{"compound": "LiMnPO4", "space_group": "Pnma", "observed": "refractive index = 1.673 (lithiophilite, at 589 nm, middle principal value), size of the birefringence = 0.01 (lithiophilite, single crystal, at 589 nm)", "method": "RPBE", "remark": "of the electrons alone, at long wavelengths", "index of refraction": 1.78, "linear birefringence": 0.0379}
{"compound": "zinc-blende CuCl", "space_group": "F-43m", "observed": "refractive index = 1.933 (zincblende, single crystal, at 671 nm)", "method": "r2SCAN+D3", "remark": "of the electrons alone, at long wavelengths", "index of refraction": 2.13, "linear birefringence": 0.000}
{"compound": "BaO4S", "space_group": "#62", "observed": "refractive index = 1.64 (rhombic, anisotropic), size of the birefringence = 0.012 (barytes, at 589 nm, gamma minus alpha)", "method": "B3LYP", "remark": "of the electrons alone, at long wavelengths", "index of refraction": 1.61, "linear birefringence": 0.0124}
{"compound": "cubic AsB", "observed": "refractive index = 3.04 (zincblende, at 908 nm)", "method": "PBE", "remark": "of the electrons alone, at long wavelengths", "index of refraction": 3.14, "linear birefringence": 0.000}
{"compound": "BaCuNd2O5", "space_group": "#127", "system": "at the r2SCAN+U geometry", "method": "HSE06", "remark": "on the structure from r²SCAN+U, of the electrons alone, at long wavelengths", "index of refraction": 2.11, "linear birefringence": 0.0262}
{"compound": "Li2SO4·H2O", "space_group": "#4", "observed": "refractive index = 1.4615 (monoclinic, at 589 nm, least principal value), size of the birefringence = 0.024 (single crystal, at 1064 nm)", "method": "RPBE", "remark": "of the electrons alone, at long wavelengths", "index of refraction": 1.46, "linear birefringence": 0.0267}
{"compound": "tetragonal spinel LiNbO4Zn", "space_group": "#95", "method": "PBE0", "remark": "of the electrons alone, at long wavelengths", "index of refraction": 1.97, "linear birefringence": 0.0344}
{"compound": "B2Bi4O9", "space_group": "#14", "method": "PBEsol", "remark": "of the electrons alone, at long wavelengths", "index of refraction": 2.36, "linear birefringence": 0.0430}